Calculated properties

(101̄0) hexagonal Sr₆PtBi₂ surface (P6̄2m, no. 189), film thickness 15.2 Å
functional: optPBE-vdW
work function: 2.68 eV

LuScFe4C4 (F222)
functional: PBEsol
density of states within about 0.4 eV of the Fermi level: 0.585 states/eV per atom

Hf2SSe3 (Pmn21), sheet, 1 layer
functional: rVV10
electron effective mass: 0.35 m_e

EuRu2Si2 (I4/mmm)
functional: r²SCAN
transverse speed of sound in a polycrystal: 3.115 km/s
elastic Debye temperature: 396.2 K

(1 1 0) tetragonal CoPt₈ surface (I4/mmm, no. 139), film thickness 17.5 Å
functional: HSE06
remark: doubtful: the cells may be in different spin or electronic states, so their differences needn't come from the stated change
work function: 5.58 eV

(112̄0) hexagonal YTlSeTe surface (P6̄m2, no. 187), film thickness 8.4 Å
functional: mBEEF
electron affinity: 2.97 eV

Sr2Ag2ZrSe2S3 (C2/m)
functional: BLYP
remark: doubtful: it includes the strain energy of another functional's geometry
formation energy: -1.40 eV/atom

(1 0 0) tetragonal ZrS surface (P4/nmm, no. 129), film thickness 16.1 Å
functional: LDA
computed band gap: 0.00 eV
experiment: bulk ZrS (NaCl type, Fm-3m): band gap = 0 eV (a metal, no gap)

orthorhombic SrAuZn (Pnma, no. 62)
functional: r2SCAN+D3(BJ)
volume: 23.1 Å³/atom

rhombohedral InGaAl₂O₆ (R3̄, no. 148), cadmium replacing indium, 1/4 substitution
functional: DD-PBE0
computed widest gap near the Fermi level: 4.427 eV
computed gap between filled and empty levels: 0.000 eV
net spin moment of the cell: 1 μB
largest spin moment on one atom: 0.131 μB

(1 1 0) cubic Sr₂AuSb surface (Fm3̄m, no. 225), film thickness 8.2 Å
functional: HSE06
ionization potential: 3.27 eV

NbSe2I2, neutral Nb vacancy in a sheet, 30-atom cell
functional: r²SCAN
net spin moment of the cell: 1 μB
largest spin moment on one atom: 0.148 μB

hexagonal Ni₃In
functional: PBEsol+DMFT
largest lasting moment of a d shell in the paramagnet: 0.176 μB
largest instantaneous moment of a d shell: 1.001 μB

tetragonal Y₈Ni₄AlGa₃ (I4/mmm, no. 139)
functional: PBEsol
computed band gap: 0.00 eV

(0 0 1) orthorhombic CrCo₂ surface (Cmcm, no. 63), film thickness 9.8 Å
functional: MEAM (force field)
surface energy: 1.80 J/m2

B2 CoAl (Pm-3m), Li substituting for Al, 1 in 16
functional: r²SCAN
density of states within about 0.4 eV of the Fermi level: 0.302 states/eV per atom

orthorhombic TaNbN₂ (Imm2, no. 44)
functional: SevenNet-l3i5 (machine-learned potential)
bulk modulus: 282 GPa

(1 1 0) tetragonal Pt₅Al surface (P4/mmm, no. 123), film thickness 7.9 Å
functional: r²SCAN
remark: doubtful
density of states within about 0.2 eV of the Fermi level: 0.884 states/eV per atom

Ca6InO8 (Fm-3m), neutral Ca vacancy, 30-atom cell, from the pure elements
functional: HSE06
remark: doubtful: it includes the strain energy of another functional's geometry
formation energy: 10.64 eV

Sn3Si2GeN8 (Cm)
functional: r²SCAN
bulk modulus: 226 GPa

NaNdSe2 (R-3m)
functional: SevenNet-l3i5 (machine-learned potential)
formation energy: -1.69 eV/atom

(0 0 1) tetragonal YNi₄Sn₆ surface (I4̄2m, no. 121), film thickness 9.3 Å
functional: PBEsol
density of states within about 0.2 eV of the Fermi level: 0.575 states/eV per atom

(1 1 0) tetragonal MgHf₄N₅ surface (I4/m, no. 87), film thickness 10.0 Å
functional: r2SCAN+D3(BJ)-ATM
work function: 2.74 eV

hexagonal CaYPd₆ (P6̄m2, no. 187), neutral calcium on the palladium site (site 2 of 2), 24-atom supercell
functional: HSE06
density of states within about 0.4 eV of the Fermi level: 0.228 states/eV per atom